β-KSiH3 [Pnma], Ge substituting for Si, 1 in 8; HISS; calculated widest band gap in the vicinity of the Fermi level: 3.658 eV; calculated ε(lowest unoccupied) − ε(highest occupied): 3.658 eV
orthorhombic ZrPdSi [Pnma], vanadium dopant on a Zr site, on 1 of 8 sublattice sites; HSE; energy of substitution: 1.59 eV
MnIn2SnO6 [R3], neutral Mn interstitial, 40-atom cell, from the pure elements; r²SCAN; formation enthalpy: 3.25 eV
Ca2ZnGa4Al3 [P-4m2], neutral Ga interstitial, 30-atom cell, from the pure elements; r²SCAN; formation enthalpy: 2.40 eV